At the r2SCAN+U level, PaMo5O16 in P2, No. 3 shows a hole effective mass at 4° from the a axis of 3.1 m_e, a hole effective mass at 4° from the c* axis of 17 m_e and an effective mass of holes in the b direction of 34 m_e.